DFT results

| Formula | Space group | Functional | Result |
|---|---|---|---|
| Ca₂AgIn₃ | No. 25 | r2SCAN | bulk modulus 45 GPa |
| ScHfIrGa | No. 99 | r2SCAN | interband ε2 (0.5 eV) 36; interband ε2 (0.75 eV) 33; interband ε2 (1 eV) 30; interband ε2 (1.25 eV) 24; interband ε2 (1.5 eV) 29; interband ε2 (2 eV) 19 |
| EuNi₂Cu₃ | No. 191 | r2SCAN | field gradient Vzz (Eu) 5.63 ×10²¹ V/m²; field gradient's asymmetry (Eu) 0.00; quadrupole coupling size (Eu) 123 MHz; highest NQR line (Eu) 36.9 MHz; field gradient Vzz (Ni) -2.89 ×10²¹ V/m²; field gradient's asymmetry (Ni) 0.00 |
| SrPaF₆ | No. 225 | r2SCAN | mean Bader charge (Sr) 1.76 e; mean Bader charge (Pa) 2.92 e; mean Bader charge (F) -0.78 e |
| Ba3ZrP3 | Cmce | HSE06 | calculated band gap 0.27 eV |
| Cs3LaY2S6 | C2/m | HSE06 | calculated band gap 3.16 eV |
| Zr2Pd3Cu2 | C2/m | r2SCAN | resistivity times mean free path along worst axis 27.3 ×10⁻¹⁶ Ω m² |
| La12RuIr6 | R-3 | r2SCAN | resistivity times mean free path along worst axis 47.8 ×10⁻¹⁶ Ω m² |
| ordered Mg₀.₅Hg₀.₅Se | No. 8 | r²SCAN with spin–orbit coupling | valence spin splitting 37 meV; conduction spin splitting 0.00 meV; conduction spin splitting coefficient α 0.33 eV Å |
| C₆H₉N₅Pd | No. 2 | r²SCAN+rVV10 | nearest neighbours (N–H) 1.02 Å; nearest neighbours (C–H) 1.09 Å; nearest neighbours (C–N) 1.16 Å; nearest neighbours (Pd–C) 1.95 Å |
| USi₃ | No. 221 | r2SCAN | mean Bader basin volume (U) 18.0 Å³; mean Bader basin volume (Si) 15.7 Å³ |
| Hf₂CoIrAs₂ | No. 6 | r2SCAN | mean Bader basin volume (Hf) 13.7 Å³; mean Bader basin volume (Co) 14.4 Å³; mean Bader basin volume (Ir) 21.9 Å³; mean Bader basin volume (As) 20.5 Å³ |